DFT results

According to PBEsol (partly with r2SCAN force constants) + T-matrix and Boltzmann transport, Be replacing Si in 3C-SiC (q = -1, 1 unpaired spin, without phonon-carrier scattering) (remark: the same calculation in r2SCAN missed its lab check on dopants that give free carriers; the defect's scattering is probably a little low; leaves out scattering by the defect's spin or reorientation; may not be converged in the phonon mesh; from a small supercell, whose images affect the defect strongly; sensitive to a small gap between the defect's levels) has a phononic thermal conductivity at 300 K with 1 × 10¹⁷ defects per cubic centimeter of 482 W/m·K, a phononic thermal conductivity at 300 K with 1 × 10¹⁸ defects per cubic centimeter of 478 W/m·K, a lattice heat conductivity for 1 × 10¹⁹ defects per cubic centimeter at 300 K of 437 W/m·K, a phononic thermal conductivity at 300 K with 1 × 10²⁰ defects per cubic centimeter of 278 W/m·K and a lattice thermal conductivity κ_L (300 K, 1e21 defects/cm³) of 115 W/m·K.